Calculated properties

## monoclinic PtAu<sub>2</sub>Sn<sub>2</sub>Ge<sub>2</sub> (space group C2/m, no. 12)
r2SCAN results
5d-projected electron count per Pt site in the occupied bands: 9.0
occupied Pt 5d band centre relative to E<sub>F</sub>: -4.00 eV
5d-projected electron count per Au site in the occupied bands: 9.6
occupied Au 5d band centre relative to E<sub>F</sub>: -5.14 eV
5s-projected electron count per Sn site in the occupied bands: 1.6
occupied Sn 5s band centre relative to E<sub>F</sub>: -7.15 eV

## monoclinic Y<sub>3</sub>Au<sub>4</sub>Ge<sub>2</sub> (space group C2/m, no. 12)
r2SCAN results
4d-projected electron count per Y site in the occupied bands: 2.0
occupied Y 4d band centre relative to E<sub>F</sub>: -2.92 eV
5d-projected electron count per Au site in the occupied bands: 9.6
occupied Au 5d band centre relative to E<sub>F</sub>: -5.12 eV
4s-projected electron count per Ge site in the occupied bands: 1.5
occupied Ge 4s band centre relative to E<sub>F</sub>: -9.00 eV

## tetragonal Y<sub>2</sub>PdIn (space group P4/mmm, no. 123)
r2SCAN results
5p-projected electron count per In site in the occupied bands: 2.4
occupied In 5p band centre relative to E<sub>F</sub>: -2.09 eV

## trigonal LaCu<sub>2</sub>InO<sub>4</sub> (space group P-3m1, no. 164)
r2SCAN results
5s-projected electron count per In site in the occupied bands: 0.6
mean energy of the filled indium 5s states measured from the valence band edge: -5.86 eV
5p-projected electron count per In site in the occupied bands: 0.8
mean energy of the filled indium 5p states measured from the valence band edge: -3.97 eV
2p-projected electron count per O site in the occupied bands: 4.9
mean energy of the filled oxygen 2p states measured from the valence band edge: -3.59 eV

## Ti2W2Mn (space group I4/mmm)
r2SCAN results
3d-projected electron count per Ti site in the occupied bands: 2.9
occupied Ti 3d band centre relative to E<sub>F</sub>: -1.59 eV
5d-projected electron count per W site in the occupied bands: 5.1
occupied W 5d band centre relative to E<sub>F</sub>: -2.26 eV
3d-projected electron count per Mn site in the occupied bands: 5.7
occupied Mn 3d band centre relative to E<sub>F</sub>: -2.30 eV

## Ba2Sr3Ca4 (space group C2/m)
r2SCAN results
5p-projected electron count per Ba site in the occupied bands: 6.0
occupied Ba 5p band centre relative to E<sub>F</sub>: -14.58 eV

## Pd2GeSb (space group Pmc21)
r2SCAN results
4d-projected electron count per Pd site in the occupied bands: 9.3
occupied Pd 4d band centre relative to E<sub>F</sub>: -3.83 eV
4s-projected electron count per Ge site in the occupied bands: 1.6
occupied Ge 4s band centre relative to E<sub>F</sub>: -8.58 eV
4p-projected electron count per Ge site in the occupied bands: 2.6
occupied Ge 4p band centre relative to E<sub>F</sub>: -3.64 eV

## tetragonal MoRhPt (space group I4mm, no. 107)
r2SCAN results
4d-projected electron count per Mo site in the occupied bands: 5.1
occupied Mo 4d band centre relative to E<sub>F</sub>: -3.05 eV
4d-projected electron count per Rh site in the occupied bands: 8.2
occupied Rh 4d band centre relative to E<sub>F</sub>: -2.91 eV
5d-projected electron count per Pt site in the occupied bands: 8.8
occupied Pt 5d band centre relative to E<sub>F</sub>: -3.97 eV